First-principles data

We ran SevenNet-l3i5 (machine-learned potential) on Mo3PdSe8 (space group R-3) and found that its shear sound speed (polycrystalline) is 2.178 km/s and its Debye temperature from elastic constants is 268.4 K.
When Sb2Te2SeS (space group P-1) is calculated with GGA-PBEsol, the shear sound speed (polycrystalline) is 1.405 km/s and the Debye temperature from elastic constants is 152.3 K.
When Cs2Rb2AgAuP2 (space group C2) is calculated with PET-OMat-S+D3(BJ) (machine-learned potential), the shear sound speed (polycrystalline) is 1.165 km/s and the Debye temperature from elastic constants is 122.6 K.
We ran MACE-MPA-0 (machine-learned potential) on GeCr2VSe4S2 (space group P1) and found that its shear sound speed (polycrystalline) is 2.451 km/s and its Debye temperature from elastic constants is 300.0 K.